First-principles data

r²SCAN run on (10-1)-oriented monoclinic FeSiP6 surface (No. 12), ISPIN = 1 finished: surface energy = 1.06 J m-2
r²SCAN run on (001)-oriented orthorhombic FeNiP surface (No. 62) finished: surface energy = 1.63 J m-2
r²SCAN run on (105)-oriented tetragonal ZrSe surface (No. 109) finished: surface energy = 1.56 J m-2
r²SCAN run on (101)-oriented tetragonal Nb2CoOsSn2 surface (No. 122) finished: surface energy = 1.88 J m-2
r²SCAN run on (001)-oriented tetragonal Re3TcGa2Al2Si4 surface (No. 99) (remark: may be polar) finished: surface energy = 1.95 J m-2
r²SCAN run on (100)-oriented monoclinic Ca2Bi2O7 surface (No. 15) finished: surface energy = 1.44 J m-2
r²SCAN run on (110)-oriented monoclinic Nb35ReN18 surface (No. 8) finished: surface energy = 3.03 J m-2
r²SCAN+rVV10 run on (211)-oriented cubic Ba7Ti8O24 surface (No. 221) finished: surface energy = 1.17 J m-2
r²SCAN run on (211)-oriented cubic gallium mononitride surface (No. 223) finished: surface energy = 1.30 J m-2
r²SCAN run on (100)-oriented tetragonal LiBeGaAs2 surface (No. 115) finished: surface energy = 0.60 J m-2
r²SCAN run on (010)-oriented orthorhombic Sr2Ag5Sn3 surface (No. 72) finished: surface energy = 0.70 J m-2
r²SCAN+rVV10 run on (0001)-oriented hexagonal LiSnN surface (No. 186) (remark: may be polar) finished: surface energy = 0.96 J m-2
r²SCAN run on (20-1)-oriented monoclinic Fe7Ga3 surface (No. 12) finished: surface energy = 1.87 J m-2
r²SCAN run on SmZr2N3 (P-3m1), (10-11) surface finished: surface energy = 1.82 J m-2
r²SCAN run on (311)-oriented C15 HfCo2 surface (No. 227) finished: surface energy = 2.53 J m-2
r²SCAN run on (131)-oriented orthorhombic TaW2CoB3 surface (No. 63) finished: surface energy = 3.48 J m-2
r²SCAN run on (001)-oriented orthorhombic Cs6Cu3MnTa2Se4S8 surface (No. 70) finished: surface energy = 0.12 J m-2
r²SCAN+rVV10 run on (112)-oriented tetragonal Ag4PbMg13In2Te20 surface (No. 82) finished: surface energy = 0.51 J m-2
r²SCAN run on triclinic Na12Nb4O15(O2) (No. 1), (100)-oriented surface finished: surface energy = 0.71 J m-2
r²SCAN+rVV10 run on (100)-oriented monoclinic CsSc3O5 surface (No. 12) finished: surface energy = 0.49 J m-2
r²SCAN run on (001)-oriented orthorhombic BaLa3Ga4 surface (No. 59) finished: surface energy = 0.19 J m-2
r²SCAN run on (11-22)-oriented h-barium metatitanate surface finished: surface energy = 1.29 J m-2
r²SCAN run on (211)-oriented cubic Co12Pt17 surface (No. 217) finished: surface energy = 2.06 J m-2
r²SCAN run on (20-1)-oriented monoclinic Fe2Al2Ge surface (No. 12) finished: surface energy = 1.44 J m-2
r²SCAN run on (001)-oriented orthorhombic gallium(II) oxide surface (No. 61) finished: surface energy = 1.21 J m-2
r²SCAN run on (100)-oriented orthorhombic TiMnSi2 surface (No. 55) finished: surface energy = 2.01 J m-2
r²SCAN run on Rb3GdSc2O6 (I-42d), (103) surface finished: surface energy = 0.82 J m-2
r²SCAN run on (111)-oriented cubic Hf3InN surface (No. 221) finished: surface energy = 1.53 J m-2
r²SCAN+U run on Co2O3 (Pbcn), (111) surface, no spin finished: surface energy = 2.57 J m-2
r²SCAN+rVV10 run on (110)-oriented cubic Ca3CdS4 surface (No. 221) finished: surface energy = 0.84 J m-2
r²SCAN run on (10-11)-oriented rhombohedral BeB2O4 surface (No. 148) finished: surface energy = 1.52 J m-2
r²SCAN run on FeNiAs (Pm), (11-2) surface finished: surface energy = 0.97 J m-2